r²SCAN gives a single quintuple layer of Al<sub>2</sub>SeTe<sub>2</sub> in the α-In<sub>2</sub>Se<sub>3</sub> type with Se-Al-Te-Al-Te atomic sheets from the bottom (the polar form is the one with its fourfold metal below, in a form with sixfold metals and the middle anion centred (AbCaB), on its own relaxed lattice) (remark: not checked against measurements) an energy relative to the polar phase of 234.02 meV per 5-atom cell. PBEsol ΔSCF on r2SCAN+rVV10 geometries predicts that a surface Hf atom (bonded to 7 O and F; 5.5 Å below the adsorbate-free surface's top heavy atom) beside intact adsorbed HfI4 on fluorinated m-HfO<sub>2</sub>(-111) slab with 18.3 F atoms per nm² of surface (coverage 0.76 per nm²) (remark: its lab check passed, but had no case like this; the surface is metastable, as it has a lower form; its calibration, in a metal, may not carry over; at best metastable, as a reacted form is lower; a bond of the surface opens; less sure for a transition metal in a compound) has a Hf 4f7/2 binding energy (referenced to the vacuum level of the adsorbate-free surface, calibrated to one measured line) of 23.22 eV.